Relaxed structures from a DFT study of O on N's site next to Zn on Ga's site in GaN (P63mc)

They can include metastable forms and reference structures, such as a clean host or a free molecule. Learned potentials proposed many of the starting structures, and made any amorphous part.

A periodic cell (Ga77N77OZn), relaxed in HSE06:
156
Lattice="11.1469 -2.7582 5.178 -1.5924 -8.2745 10.356 6.3697 -5.5163 -10.356" pbc="T T T"
N 7.965 -6.434 -8.399
Ga 6.369 -7.355 -7.77
N 6.373 -7.352 -5.814
N 9.556 -7.356 -5.815
N 12.741 -7.358 -5.819
N 4.779 -4.597 -5.813
Ga 6.371 -9.193 -5.181
Ga 4.776 -6.437 -5.183
Ga 7.964 -6.438 -5.186
Ga 11.15 -6.437 -5.183
N 6.369 -9.194 -3.225
N 9.553 -9.193 -3.226
N 12.738 -9.195 -3.223
N 15.924 -9.194 -3.225
N 4.776 -6.436 -3.227
N 7.961 -6.437 -3.219
N 11.148 -6.441 -3.236
N 3.184 -3.677 -3.227
N 6.367 -3.677 -3.219
Ga 7.959 -4.597 -2.656
Ga 4.775 -10.118 -2.593
Ga 7.961 -10.115 -2.592
Ga 11.147 -10.113 -2.59
Ga 14.333 -10.114 -2.591
Ga 6.363 -7.36 -2.595
Ga 9.563 -7.356 -2.597
Ga 12.739 -7.355 -2.587
Ga 15.923 -7.355 -2.592
Ga 4.768 -4.599 -2.596
O 7.856 -4.656 -0.682
N 11.201 -4.637 -0.664
N 6.37 -12.87 -0.637
N 4.776 -10.113 -0.638
N 7.962 -10.111 -0.637
N 11.142 -10.106 -0.637
N 14.334 -10.115 -0.637
N 3.183 -7.356 -0.639
N 6.363 -7.355 -0.64
N 12.745 -7.368 -0.636
N 9.55 -7.34 -0.642
N 4.773 -4.601 -0.64
N 3.188 -1.839 -0.636
Ga 4.777 -11.953 0.002
Ga 7.961 -11.953 -0.002
Ga 14.332 -11.954 -0.005
Ga 11.143 -11.946 0
Ga 6.365 -9.203 -0.001
Ga 9.554 -9.191 -0.002
Ga 12.742 -9.197 -0.002
Ga 7.955 -6.49 0.01
Ga 4.768 -6.44 0.001
Ga 11.159 -6.425 -0.001
Ga 14.329 -6.434 -0.006
Ga 3.174 -3.676 -0.001
Ga 6.316 -3.654 0.011
Ga 1.594 -0.918 0.001
N 9.552 -9.188 1.95
N 7.958 -6.426 1.939
N 6.374 -3.684 1.939
N 9.557 -14.712 1.95
N 4.779 -11.951 1.957
N 7.962 -11.951 1.952
N 14.331 -11.953 1.951
N 11.144 -11.949 1.952
N 3.185 -9.193 1.951
N 6.37 -9.192 1.951
N 12.739 -9.195 1.952
N 1.593 -6.436 1.951
N 4.775 -6.436 1.951
N 11.148 -6.436 1.954
N 3.186 -3.678 1.951
N 9.548 -3.681 2.023
Ga 6.371 -12.87 2.591
Ga 9.555 -12.87 2.587
Ga 12.738 -12.871 2.586
Ga 4.776 -10.112 2.588
Ga 7.963 -10.112 2.587
Ga 11.146 -10.11 2.586
Ga 14.328 -10.116 2.585
Ga 3.181 -7.356 2.589
Ga 6.367 -7.353 2.588
Ga 12.737 -7.355 2.586
Ga 9.559 -7.349 2.586
Ga 1.591 -4.598 2.589
Ga 4.776 -4.599 2.589
Ga 7.975 -4.588 2.599
Ga 11.139 -4.592 2.593
Ga 3.186 -1.839 2.587
Ga 6.377 -1.836 2.586
N 6.372 -12.869 4.55
N 9.554 -12.871 4.541
N 12.738 -12.87 4.539
N 1.607 -10.112 4.541
N 4.781 -10.112 4.541
N 7.964 -10.113 4.541
N 11.147 -10.111 4.536
N 3.186 -7.353 4.541
N 6.371 -7.353 4.537
N 9.552 -7.351 4.537
N 12.738 -7.357 4.54
N 1.595 -4.597 4.542
N 4.779 -4.595 4.539
N 14.332 -15.622 4.554
N 7.955 -4.601 4.553
N 11.154 -4.599 4.554
Ga 12.739 -14.709 5.179
Ga 14.329 -11.954 5.176
Ga 4.774 -11.949 5.17
Ga 7.968 -11.948 5.181
Ga 11.148 -11.949 5.175
Ga 3.188 -9.192 5.177
Ga 6.372 -9.191 5.174
Ga 9.557 -9.19 5.174
Ga 12.737 -9.195 5.177
Ga 1.588 -6.439 5.176
Ga 4.777 -6.435 5.176
Ga 7.961 -6.436 5.183
Ga 11.146 -6.435 5.179
Ga 3.185 -3.679 5.176
Ga 6.37 -3.677 5.182
Ga 9.555 -3.677 5.171
N 12.737 -14.709 7.133
N 7.959 -11.953 7.145
N 11.149 -11.949 7.121
N 3.185 -9.194 7.132
N 6.365 -9.189 7.121
N 9.558 -9.192 7.121
N 1.591 -6.436 7.13
N 4.776 -6.434 7.128
N 7.962 -6.438 7.133
N 11.148 -6.436 7.132
Ga 9.566 -12.877 7.777
Ga 12.737 -12.869 7.767
Ga 1.588 -10.111 7.763
Ga 4.78 -10.104 7.76
Ga 7.962 -10.099 7.777
Ga 11.144 -10.114 7.766
Ga -0.005 -7.358 7.762
Ga 3.183 -7.353 7.763
Ga 6.368 -7.354 7.769
Ga 9.556 -7.357 7.769
N 4.787 -10.121 9.715
N 11.146 -10.114 9.718
N 7.954 -10.045 9.692
N 3.185 -7.355 9.718
N 6.359 -7.341 9.72
N 9.562 -7.344 9.72
Ga 11.145 -11.962 10.348
Ga 9.545 -9.191 10.349
Zn 8.06 -11.894 10.395
Ga 3.186 -9.191 10.353
Ga 6.384 -9.186 10.355
N 11.146 -11.954 12.308
N 6.369 -9.191 12.309
N 9.552 -9.194 12.308
Ga 7.96 -10.121 12.949

A periodic cell (Ga77N77OZn), relaxed in DD-r2SCAN (18.4% exact exchange):
156
Lattice="11.0986 -2.7462 5.1569 -1.5855 -8.2385 10.3138 6.342 -5.4924 -10.3138" pbc="T T T"
N 7.93 -6.406 -8.365
Ga 6.341 -7.323 -7.738
N 6.345 -7.32 -5.789
N 9.513 -7.324 -5.791
N 12.685 -7.326 -5.795
N 4.758 -4.577 -5.789
Ga 6.343 -9.154 -5.158
Ga 4.755 -6.409 -5.161
Ga 7.929 -6.411 -5.163
Ga 11.101 -6.41 -5.161
N 6.341 -9.154 -3.212
N 9.511 -9.154 -3.212
N 12.682 -9.155 -3.21
N 15.855 -9.154 -3.212
N 4.755 -6.409 -3.213
N 7.926 -6.409 -3.204
N 11.099 -6.413 -3.222
N 3.17 -3.662 -3.213
N 6.339 -3.661 -3.204
Ga 4.753 -10.075 -2.582
Ga 7.926 -10.071 -2.58
Ga 11.098 -10.069 -2.579
Ga 14.27 -10.071 -2.579
Ga 6.335 -7.328 -2.583
Ga 9.521 -7.324 -2.585
Ga 12.683 -7.324 -2.575
Ga 15.853 -7.323 -2.58
Ga 4.747 -4.58 -2.584
Ga 7.925 -4.577 -2.642
O 7.823 -4.635 -0.678
N 11.15 -4.617 -0.661
N 6.342 -12.815 -0.633
N 4.755 -10.069 -0.634
N 7.927 -10.067 -0.634
N 11.093 -10.063 -0.634
N 14.271 -10.072 -0.634
N 3.169 -7.325 -0.635
N 6.336 -7.323 -0.636
N 9.508 -7.308 -0.639
N 12.689 -7.336 -0.633
N 4.753 -4.582 -0.637
N 3.174 -1.832 -0.633
Ga 4.755 -11.901 0.002
Ga 7.926 -11.901 -0.001
Ga 11.094 -11.894 0.001
Ga 14.269 -11.903 -0.004
Ga 6.337 -9.162 0
Ga 9.512 -9.151 -0.001
Ga 12.687 -9.158 -0.001
Ga 7.921 -6.461 0.011
Ga 4.747 -6.413 0.002
Ga 11.11 -6.398 0
Ga 14.267 -6.407 -0.005
Ga 3.16 -3.661 -0.001
Ga 6.291 -3.639 0.011
Ga 1.586 -0.915 0.002
N 9.515 -14.649 1.943
N 4.758 -11.899 1.949
N 7.927 -11.9 1.945
N 11.095 -11.897 1.945
N 14.268 -11.901 1.943
N 3.171 -9.154 1.944
N 6.342 -9.152 1.944
N 12.683 -9.155 1.944
N 9.509 -9.149 1.942
N 1.585 -6.408 1.944
N 4.754 -6.408 1.943
N 7.923 -6.398 1.931
N 11.099 -6.409 1.946
N 3.172 -3.663 1.944
N 6.347 -3.669 1.932
N 9.505 -3.665 2.014
Ga 6.343 -12.814 2.581
Ga 9.513 -12.815 2.578
Ga 12.682 -12.816 2.576
Ga 4.755 -10.068 2.578
Ga 7.928 -10.069 2.578
Ga 11.097 -10.067 2.576
Ga 14.266 -10.073 2.576
Ga 3.167 -7.325 2.579
Ga 6.338 -7.321 2.579
Ga 9.516 -7.317 2.577
Ga 12.681 -7.323 2.576
Ga 1.584 -4.579 2.579
Ga 4.755 -4.58 2.579
Ga 7.939 -4.569 2.59
Ga 11.089 -4.573 2.583
Ga 3.172 -1.831 2.577
Ga 6.349 -1.829 2.576
N 14.269 -15.555 4.535
N 6.344 -12.814 4.532
N 9.512 -12.815 4.523
N 12.682 -12.815 4.521
N 1.599 -10.069 4.523
N 4.76 -10.068 4.523
N 7.929 -10.069 4.523
N 11.098 -10.067 4.518
N 3.172 -7.322 4.523
N 6.343 -7.321 4.519
N 9.51 -7.319 4.519
N 12.683 -7.326 4.522
N 1.587 -4.577 4.524
N 4.757 -4.575 4.521
N 7.92 -4.581 4.535
N 11.105 -4.58 4.535
Ga 12.684 -14.645 5.159
Ga 4.753 -11.897 5.15
Ga 7.932 -11.897 5.161
Ga 11.099 -11.898 5.154
Ga 14.266 -11.903 5.156
Ga 3.173 -9.153 5.157
Ga 6.344 -9.152 5.154
Ga 9.514 -9.151 5.154
Ga 12.681 -9.156 5.157
Ga 1.58 -6.411 5.156
Ga 4.756 -6.407 5.156
Ga 7.926 -6.408 5.163
Ga 11.097 -6.407 5.159
Ga 3.171 -3.664 5.156
Ga 6.341 -3.662 5.162
Ga 9.513 -3.661 5.151
N 12.681 -14.645 7.104
N 7.924 -11.901 7.117
N 11.1 -11.897 7.093
N 3.171 -9.154 7.103
N 9.516 -9.153 7.092
N 6.337 -9.15 7.092
N 1.583 -6.408 7.102
N 4.754 -6.406 7.1
N 7.927 -6.411 7.105
N 11.099 -6.409 7.103
Ga 9.524 -12.821 7.746
Ga 12.681 -12.814 7.737
Ga 1.581 -10.067 7.733
Ga 4.759 -10.06 7.729
Ga 7.927 -10.056 7.746
Ga 11.095 -10.07 7.736
Ga -0.006 -7.326 7.731
Ga 3.169 -7.322 7.733
Ga 6.34 -7.322 7.738
Ga 9.514 -7.326 7.738
N 4.766 -10.078 9.676
N 11.097 -10.07 9.679
N 7.918 -10.003 9.653
N 3.171 -7.324 9.679
N 6.331 -7.31 9.681
N 9.519 -7.313 9.681
Ga 11.095 -11.91 10.307
Ga 3.171 -9.152 10.312
Ga 9.503 -9.153 10.308
Ga 6.356 -9.147 10.314
Zn 8.019 -11.846 10.352
N 11.097 -11.902 12.258
N 6.341 -9.151 12.26
N 9.51 -9.155 12.258
Ga 7.925 -10.078 12.897
